At the HSE06 level, a substitutional nitrogen impurity (N_O) in amorphous In-Ga-Zn-O of composition In:Ga:Zn = 1:3:2 (Fermi level at the conduction band edge, reference states ½N2 and ½O2, oxygen site with original nearest neighbors Ga (1.85 Å) and In (2.09, 2.09 Å)) (remark: a learned potential made the glass; not checked against measurements, and a related check on crystals missed; one site in one model) shows a formation energy (charge +1) of 5.33 eV and a formation energy (charge -1) of 3.96 eV.

At the r²SCAN+rVV10//rev-vdW-DF2 level, WO adsorbed on Si-terminated tetragonal WSi2(112) (remark: the same calculation in rev-vdW-DF2 missed its lab check) shows a formation energy (against W(s), H2O(g) and H2(g)) of -0.37 eV.

According to rev-vdW-DF2, atomic O adsorbed on Si-terminated TaSi2(10-12) (remark: this method missed its lab check; the surface itself rearranges) has a formation energy (against H2O(g) and H2(g)) of -1.49 eV.

At the HISS level, interstitial H near the interface of Si3N4 on the polar faces of Al0.25Ga0.75N (5.8 Å into the Al0.25Ga0.75N from interface 2, the N face, (000-1), of Al0.25Ga0.75N against Si3N4, bonded to 1 N at charge +1, bonded to 3 Al at charge -1, Fermi level at the VBM of Al0.25Ga0.75N, against H2 molecules) (remark: one site in one model; the H stays a proton, with its electrons on the stack's own atoms; not checked against measurements) shows a formation energy (charge 0) of 2.95 eV.

According to HSE06 (relaxed in HSE06), F_O in a-InGaZnO4 (½F2 and ½O2 reservoirs, electron chemical potential at the CBM, O site with Ga/Zn/In bonds of 1.89/1.95/2.12 Å in the defect-free cell) (remark: a learned potential made the glass; not checked against measurements; one site in one model) has a formation energy (charge +1) of -0.84 eV.

According to rev-vdW-DF2, nitrogen adatom on NH-precovered rhodium (111) (4.0 × 10¹⁴ NH per cm²) (surface cell area 1.01 nm²) (remark: this method missed its lab check on clean surfaces) has a formation energy (against NH3(g) and H2(g)) of 0.47 eV and a change in adsorption energy from the clean surface (positive if weaker) of 0.12 eV.

At the optB88-vdW//rev-vdW-DF2 level, CH2C(O)CHNCH2O_ads on copper (111) (remark: the same calculation in rev-vdW-DF2 missed its lab check) shows a formation energy (against CH4(g), H2O(g), NH3(g) and H2(g)) of 5.66 eV.

At the RPBE//rev-vdW-DF2 level, cyclo[CCHCHCHCH] adsorbed on Ni/Si-terminated NiSi(111) (remark: the same calculation in rev-vdW-DF2 missed its lab check) shows a formation energy (against CH4(g) and H2(g)) of 6.60 eV.

At the optB88-vdW//rev-vdW-DF2 level, atomic H adsorbed on Ni-terminated δ-Ni2Si(100) (axes b < a < c) precovered with 1.9 (EtCp) per nm² (surface cell area 1.57 nm²) (remark: the same calculation in rev-vdW-DF2 missed its lab check on clean surfaces) shows a formation energy (against H2(g)) of -0.22 eV.

At the rev-vdW-DF2 level, Zn(hfac) adsorbed on Ir(111) (hfac: hexafluoroacetylacetonate) (remark: this method missed its lab check) shows a formation energy (against Zn(s), H2O(g), CH4(g), HF(g) and H2(g)) of 7.59 eV.

At the r²SCAN+rVV10//rev-vdW-DF2 level, Mo(CO)_ads on molybdenum (321) (remark: the same calculation in rev-vdW-DF2 missed its lab check) shows a formation energy (against Mo(s), CH4(g), H2O(g) and H2(g)) of 0.89 eV.

According to optB86b-vdW on r²SCAN geometries, a neutral V(C) center in CTi (space group Fm-3m, No. 225) (remark: not checked against measurements) has a formation energy (against diamond) of 0.86 eV.

According to RPBE//rev-vdW-DF2, CH3N(C)CH2CH adsorbed on the Al/Co termination of CoAl(110) (remark: the same calculation in rev-vdW-DF2 missed its lab check; the program warned about an electronic state) has a formation energy (against CH4(g), NH3(g) and H2(g)) of 5.41 eV.

At the HISS level, a substitutional nitrogen impurity (N_O) in amorphous In-Ga-Zn-O of composition In:Ga:Zn = 4:1:1 (at an O site with original In–O bond lengths of 2.04, 2.09 and 2.12 Å, EF at the CBM, referenced to ½N2 and ½O2) (remark: a learned potential made the glass; not checked against measurements, and a related check on crystals missed; one site in one model) shows a formation energy (charge +1) of 5.97 eV and a formation energy (charge -1) of 4.45 eV.

According to optB88-vdW//rev-vdW-DF2, CH2C(C)CHC_ads on ruthenium (0001) (remark: the same calculation in rev-vdW-DF2 missed its lab check) has a formation energy (against CH4(g) and H2(g)) of 4.49 eV.

According to optB88-vdW//rev-vdW-DF2, SiH2Cl adsorbed on Si-terminated tetragonal MoSi2(112) precovered with 4.0 N(CH3)2 per nm² (1.24 nm² cell) (remark: the same calculation in rev-vdW-DF2 missed its lab check on clean surfaces) has a formation energy (against SiH4(g), HCl(g) and H2(g)) of -1.32 eV.

At the r²SCAN level, a substitutional nitrogen impurity (N_O) in amorphous In-Ga-Zn-O of composition In:Ga:Zn = 1:2:1 (on a threefold O site with Zn (1.87, 1.91 Å) and In (1.99 Å) neighbors in the defect-free host, Fermi energy at the conduction band edge, with respect to ½N2 and ½O2) (remark: a learned potential made the glass; not checked against measurements, and a related check on crystals missed; a single hole may be bound too weakly; one site in one model; includes a lasting rearrangement of the glass) shows a formation energy (charge 0) of 4.22 eV.

At the HSE06 level, interstitial H near the interface of HfO2 on In-terminated InP(001) (0.1 Å into the amorphous HfO2 from interface 2, the lower cation-terminated (001) face of InP against HfO2, bonded to 1 O at charge +1, bonded to 1 O at charge -1, Fermi level at the VBM of InP, against H2 molecules) (remark: one site in one model; not checked against measurements) shows a formation energy (charge +1) of -1.57 eV.

At the r²SCAN+rVV10//rev-vdW-DF2 level, adsorbed RuCl on Al-terminated RuAl(100) carrying 5.6 pre-adsorbed I per nm² (surface cell area 1.07 nm²) (remark: the same calculation in rev-vdW-DF2 missed its lab check on clean surfaces) shows a formation energy (against Ru(s), HCl(g) and H2(g)) of 0.23 eV and a change in adsorption energy from the clean surface (positive if weaker) of 0.47 eV.

At the r²SCAN+rVV10//rev-vdW-DF2 level, CH2C adsorbed on the Al/Rh termination of RhAl(110) (remark: the same calculation in rev-vdW-DF2 missed its lab check) shows a formation energy (against CH4(g) and H2(g)) of 2.91 eV.

According to HSE06, an O vacancy near the interface of Al2O3 on Si(001) (6.7 Å into the amorphous Al2O3 from interface 1, the upper (001) face of Si against Al2O3, at a site bonded to 3 Al, Fermi level at the VBM of Si, against O2 molecules) (remark: one site in one model; not checked against measurements) has a formation energy (charge 0) of 5.55 eV.

At the r²SCAN+rVV10//rev-vdW-DF2 level, SiFN(CH3)2 adsorbed on the Si-terminated C54 TiSi2(111) surface (remark: the same calculation in rev-vdW-DF2 missed its lab check) shows a formation energy (against CH4(g), NH3(g), SiH4(g), HF(g) and H2(g)) of -0.19 eV.

At the RPBE//rev-vdW-DF2 level, CCC on the Si-terminated IrSi(011) surface (axes b < a < c) (remark: the same calculation in rev-vdW-DF2 missed its lab check) shows a formation energy (against CH4(g) and H2(g)) of 7.22 eV.

At the rev-vdW-DF2 level, the Ta(NH2)I2 adsorbate on an ε-TaN(10-11) slab with N termination (remark: this method missed its lab check; some starts fell apart, so it may be short-lived) shows a formation energy (against Ta(s), HI(g), NH3(g) and H2(g)) of -5.37 eV.

At the r²SCAN level, N on O's site in amorphous In-Zn oxide (In:Zn = 2:1) (at an O site originally bonded to In at 2.10 Å, In at 2.18 Å, In at 2.26 Å, In at 2.26 Å, Fermi level at the conduction band minimum, against ½N2 and ½O2) (remark: a learned potential made the glass; not checked against measurements, and a related check on crystals missed; one site in one model) shows a formation energy (charge +1) of 4.56 eV and a formation energy (charge -1) of 4.71 eV.

At the r²SCAN level, N on O's site in amorphous In-Ga-Zn oxide (In:Ga:Zn = 10:1:1) (at an O site originally bonded to In at 2.07 Å, In at 2.10 Å, In at 2.16 Å, Fermi level at the conduction band minimum, against ½N2 and ½O2) (remark: a learned potential made the glass; not checked against measurements, and a related check on crystals missed; one site in one model; in a larger cell the conduction band may take its electrons) shows a formation energy (charge -1) of 5.05 eV.

At the rev-vdW-DF2 level, a CH3CH(CH3)O adsorbate on γ-phase TiAl(110) with Al termination (remark: this method missed its lab check) shows a formation energy (against CH4(g), H2O(g) and H2(g)) of 0.62 eV.

According to r²SCAN+rVV10//rev-vdW-DF2, CHNH2 on Mo/N-terminated β-Mo2N(001) (remark: the same calculation in rev-vdW-DF2 missed its lab check) has a formation energy (against CH4(g), NH3(g) and H2(g)) of 0.59 eV.

According to RPBE//rev-vdW-DF2, Hf(N(CH3)2) adsorbed on Si-terminated HfSi(210) (axes b < c < a) (remark: the same calculation in rev-vdW-DF2 missed its lab check) has a formation energy (against Hf(s), CH4(g), NH3(g) and H2(g)) of 2.58 eV.

At the optB88-vdW//rev-vdW-DF2 level, Hf(NH3)F4 adsorbed on Hf/N-terminated HfN(100) (remark: the same calculation in rev-vdW-DF2 missed its lab check; the program warned about an electronic state) shows a formation energy (against Hf(s), HF(g), NH3(g) and H2(g)) of -11.38 eV.

At the HSE06 level, F interstitial in 3:2:1 (In:Ga:Zn) amorphous In-Ga-Zn oxide (mean over 3 sites with 2 In around the defect's anion, Fermi level at the conduction band minimum, against ½F2) (remark: a learned potential made the glass; not checked against measurements) shows a formation energy (charge -1) of -3.11 eV.

At the HISS level, F on O's site in amorphous In-Ga-Zn oxide (In:Ga:Zn = 5:1:6) (at an O site originally bonded to Ga at 1.82 Å, In at 2.15 Å, In at 2.16 Å, Fermi level at the conduction band minimum, against ½F2 and ½O2) (remark: a learned potential made the glass; not checked against measurements; one site in one model; may include the glass's own relaxation) shows a formation energy (charge +1) of -0.52 eV and a formation energy (charge -1) of 1.57 eV.